DFT results

* InPSe2S2 (space group P1): r²SCAN, static, by perturbation theory max. static d$_{eff}$ (all polarizations parallel) 82.97 pm/V, powder-averaged static SHG coefficient 42.12 pm/V
* β-cristobalite silicon dioxide (space group I$\bar{4}$2d): r2SCAN static dielectric constant 4 [lab value: SiO2 (amorphous, quartz glass): static permittivity 3.8]
* Ge$_2$Sb$_2$Te$_3$ (space group R$\bar{3}$m): rev-vdW-DF2 magnetization M 0.0 Bohr magnetons per atom
* Mn$_2$NH (space group I$\bar{4}$2d): r2SCAN average volume per atom 11 Å3/atom
* ZnSi$_3$ON$_4$ (space group C2/m): r2SCAN incompressibility 160 GPa
* Sn$_4$S$_5$ (space group I4/m), (1 1 0) face: r2SCAN E$_{surf}$ 0.1 J m⁻²
* ordered YSe$_{0.75}$S$_{0.25}$ (space group Cmmm): r²SCAN+rVV10 calculated bandgap energy 0.0 eV
* SiAsTe (space group Pnna): HSE06+D3 calculated bandgap energy 1.6 eV
* trirubidium phosphate (space group Pnma): r2SCAN average volume per atom 19 Å3/atom
* Hf$_4$Be$_2$GeSiTe$_2$ (space group Pmm2), element: Ge: r²SCAN+rVV10, harmonic softest optical mode frequency at the Γ point (r2SCAN, negative for an unstable mode) 85 cm^-1, ω$_{max}$(Γ) (r2SCAN, no LO-TO splitting) 687 cm^-1, min. cell-doubling phonon freq. (r2SCAN, imaginary as negative) 65 cm^-1, frequency of the most unstable phonon mode from r2SCAN (negative, or 0 if all modes are stable) 0 cm^-1, maximum phonon energy ħω_max (r²SCAN) 699 cm^-1, average phonon frequency ⟨ω⟩ calculated with r2SCAN 243 cm^-1
* ZnAs$_6$ (space group Cm), (2 0 1) face: r2SCAN E$_{surf}$ 0.4 J m⁻²
* tungsten disilicide (space group Cccm): r2SCAN calculated bandgap energy 0.0 eV [lab value: WSi2 (hexagonal, P6222): band gap 0.4 eV (film, from temperature dependence of resistivity, resistivity versus temperature)]